Computed values

According to r2SCAN, Pd13Te5 (I4/m) has an E_form of -0.26 eV atom⁻¹.

At the r2SCAN+rVV10 level, Rb2MnBr4 (I4/mmm) shows a mean atomic volume of 33.6 A^3/atom.

According to HSE06, Sr2LuTa3O11 (P6_3/m) has an E_form of -3.19 eV atom⁻¹.

According to HSE06, In2SnS4 (Fd-3m) has a calculated electronic band gap of 0.57 eV.

At the r2SCAN+U level, Li4CrO5 (F-43m) shows a total magnetic moment per atom of 0.00 μB/atom.

At the r2SCAN level, TlCuCoS2 (Cc) shows a total magnetic moment per atom of 0.00 μB/atom.

At the HSE06 level, B2S2O9 (C2) shows a calculated electronic band gap of 9.09 eV.

According to r2SCAN+rVV10, Cs2MgI4 (P21/m) has a mass density of 4.03 g/cm^3, an energy above the lowest-energy combination of other phases of 9 meV atom⁻¹ and a cohesive energy (E_coh) of 2.87 eV atom⁻¹.

At the PBE0 level, LiLuO2 (I4_1/amd) shows a mean atomic volume of 12.0 A^3/atom.

At the r2SCAN level, NiTeSe (P2_13) shows a mass density of 7.55 g/cm^3, an energy above the lowest-energy combination of other phases of 76 meV atom⁻¹, a cohesive energy (E_coh) of 3.35 eV atom⁻¹ and an electronic DOS g(EF) of 0.50 per eV per atom. As measured, NiTeSe (kitkaite, P-3m1) has a density of 7.19 g/cm³ (from lattice constants, X-ray).

At the r2SCANh level, In3Hf4Ta3O20 (P-1) shows an E_form of -3.10 eV atom⁻¹.

At the r2SCAN+U+rVV10 level, Mn(BF4)F (P4/n) shows a mean atomic volume of 11.9 A^3/atom.